Simulation summary

Q: What does PET-OMat-S (machine-learned potential) give for ordered MnSe0.5Te0.5 [P-6m2]?
A: The elastic constant C44 is 21.29 GPa.

Q: What does AM05 give for SnZr2Sr3O9 [P4/mmm]?
A: The conduction-band effective mass is 0.42 m_0.